r²SCAN+D3(BJ) gives HfCu$_3$Cs$_2$F$_{12}$ in R$\bar{3}$m, No. 166 (remark: not the ground state) a maximum local spin moment of 0.799 Bohr magnetons.

EV93 predicts that CaFeO2Cl in C2/m (remark: not the ground state) has a maximum local spin moment of 4.017 Bohr magnetons.